Computed values

## amorphous SiO2 slab bearing 4.1 OH per square nanometer of surface, band of the symmetric Si-C stretch of CH3 bonded to Si (one mode per cell) at the reacting site before the step O-H* + O-SiMe2(NMe2)* → (O)2SiMe2* + HNMe2 (earlier: SiMe2(NMe2)2 binds at O-H and loses NMe2 as HNMe2), cell covering 1.5 square nanometres
rev-vdW-DF2 results
remark: one small patch, and a learned potential made the glass
average length of the bonds undergoing the stretching vibration: 1.863 Å